Simulation summary

Compound & System & Method & Remark & Common logarithm of the reaction probability per surface collision from the gas phase at 300 °C, layer blocking not included \\
\hline
loss of one O atom from adsorbed RuOF₄ to the Ru(0001) surface, leaving RuF₄* and O*, at a C₂H₅ precoverage of 4.9 per nm² & A = 1.02 nm² & harmonic transition-state theory on RPBE//rev-vdW-DF2 & the layer has a lower arrangement that the search missed; the saddle has no imaginary mode on a rigid slab; the search may have missed a lower arrangement of the layer; any barrier to entering the layer is left out; may be too fast, as any rise to the separated fragments isn't counted & 0.0 \\